Calculated properties

Within r2SCAN meta-GGA, the Au_Cu substitutional defect at the Σ5(210)[001] STGB in fcc Cu (0 K tensile test normal to the grain boundary with no lateral cell relaxation, one Au atom for every 0.14 nm² of boundary, 30-site bicrystal model measuring 3.6 Å in its narrowest direction with a boundary every 12 Å, original gauge length for strain taken as the clean bicrystal's length) is found to have a distance between the Au-Cu neighbours that the load stretches most (at 0% strain) of 2.76 Å and a largest void radius at 0% strain (measured to the nearest nucleus) of 2.1 Å.